Calculated properties

Formula, Symmetry, System, Functional, Remark, Result
monoclinic HfO2, P21/c, "Nb on Hf's site next to Sn on Hf's site, in its lowest form at each charge", DFT-HSE06, not checked against measurements, Ω_rel at q = 0 -1.3 Å³
α-cristobalite SiO₂(101) with a single-silanol density of 4.9 nm⁻², -, "band of the B-O stretch of O bonded to B and Hf (mixed with the B-O stretch of O bonded to B and Si; one mode per cell) at the reacting site after the step B-O-H* + Hf(NMe2)4 → B-O-Hf(NMe2)3* + HNMe2 (earlier: BCl3 binds at O-H and loses Cl as HCl, then H2O replaces the grafted group's Cl with OH, releasing HCl (twice)), A_cell = 1.6 nm²", rev-vdW-DF2, the product may have lower forms, average length of the bonds undergoing the stretching vibration 1.356 Å